Computed values

orthorhombic CdZn2Se3 in Imm2, under 1 GPa
functional: DFT (PBEsol)
volume: 23.7 Å^3/atom

orthorhombic Ta3Ir4Cu in Pmmm
functional: r2SCAN meta-GGA
volume: 15.2 Å^3/atom

trigonal TaNbN in P-3m1
functional: PET-MAD-S 1.6 (machine-learned potential)
volume: 13.5 Å^3/atom

cubic Cd4SeO3 in P-43m
functional: PBEsol+D3
volume: 18.2 Å^3/atom

Na2CdSnTe4 in I-4
functional: GAM
volume: 41.5 Å^3/atom

orthorhombic BaPdZn2Ga in Imm2, under 2 GPa
functional: PET-MAD-S 1.6 (machine-learned potential)
volume: 20.7 Å^3/atom

orthorhombic BaCaNb2B8 in Immm
functional: HSEsol
volume: 11.0 Å^3/atom

triclinic CsSiTe3 in P-1
functional: HSE06 hybrid DFT
volume: 41.7 Å^3/atom